Calculated properties

- C (Fd-3m), Na on C's site, charge -2, spin 1/2, about C3v symmetry, nucleus: C with 4 C at 1.47 to 1.56 Å and 1 Na at 2.46 Å, 1.47 Å from the atom with the most spin, mean of 3 alike: HSE06 hybrid DFT ¹³C isotropic hyperfine parameter a$_{iso}$ -24.1 MHz, axial component b of the carbon-13 hyperfine tensor (A∥ = a + 2b) -1.03 MHz, atomic spin population (Voronoi partitioning) -0.006 electrons, net s-electron spin within the atom's projector augmented-wave sphere -0.004 electrons, net p-electron spin within the atom's projector augmented-wave sphere -0.015 electrons
- 4H-SiC (P63mc), Al on Si's site next to C on Si's site, 4H polytype, charge 0, spin 1/2, on the quasi-cubic site of Si and the quasi-cubic site of Si, about C1 symmetry, nucleus: C with 4 C at 1.59 to 1.68 Å, part of the defect, 1.59 Å from the atom with the most spin: HSE06 hybrid DFT ¹³C isotropic hyperfine parameter a$_{iso}$ -18.0 MHz, axial component b of the carbon-13 hyperfine tensor (A∥ = a + 2b) 1.13 MHz, atomic spin population (Voronoi partitioning) -0.003 electrons, net s-electron spin within the atom's projector augmented-wave sphere -0.003 electrons, net p-electron spin within the atom's projector augmented-wave sphere -0.006 electrons
- α-quartz SiO$_2$, potassium interstitial defect adjacent to oxygen-site carbon, charge +1, spin 1, about C1 symmetry, nucleus: C with 2 Si at 1.82 Å and 1 K at 2.75 Å, part of the defect and with the most spin: DD-PBE0 on HSE06 geometries ¹³C isotropic hyperfine parameter a$_{iso}$ 103 MHz, axial component b of the carbon-13 hyperfine tensor (A∥ = a + 2b) -37.1 MHz, atomic spin population (Voronoi partitioning) 1.711 electrons